Calculated properties

Q: What does r²SCAN give for SnMgSe₂ in P6̄m2 (remark: doubtful: it includes the strain energy of another functional's geometry)?
A: The ΔE_f is -0.72 eV/atom.

Q: What does PET-OMat-S (machine-learned potential) give for Ti3Ta3C4Si2 in P3m1?
A: The ΔE_f is -0.76 eV/atom.

Q: What does MACE-MPA-0+D3(BJ) (machine-learned potential) give for tetragonal hafnium dioxide?
A: The ΔE_f is -3.77 eV/atom.
Experiment gives HfO2 (monoclinic, P21/c) a formation enthalpy of -1113 kJ/mol (298 K).

Q: What does r²SCAN give for ordered Zr₀.₅Hf₀.₅Se₂ in P4/mmm (remark: doubtful: it includes the strain energy of another functional's geometry)?
A: The ΔE_f is -1.16 eV/atom.

Task: estimate the MACE-MPA-0+D3(BJ) (machine-learned potential) result for ordered SnGe₁.₅Si₀.₅N₄ in C2.
Answer: ΔE_f -0.23 eV/atom

Task: estimate the PET-OMat-S (machine-learned potential) result for Fe2CoAl in P4/mmm.
Answer: ΔE_f -0.21 eV/atom

Q: What does GGA-PBE give for KYO2 in R-3m?
A: The ΔE_f is -2.79 eV/atom.

Q: What does LDA give for CsPbSnI5 in Fmmm (remark: doubtful: it includes the strain energy of another functional's geometry)?
A: The ΔE_f is -1.10 eV/atom.

Task: estimate the PET-OMAD-S (machine-learned potential) result for a 2D sheet of BiSbSe₃.
Answer: ΔE_f -0.30 eV/atom

Task: estimate the rev-vdW-DF2 result for PbSnS₂ in P1̄.
Answer: ΔE_f -0.62 eV/atom

Task: estimate the PW91 result for Ba3ZrHf2O9 in P4/mmm (remark: doubtful: it includes the strain energy of another functional's geometry).
Answer: ΔE_f -3.51 eV/atom

Task: estimate the PBE+U result for Rb₂Ni₃PbF₁₂ in R3̄m.
Answer: ΔE_f -2.49 eV/atom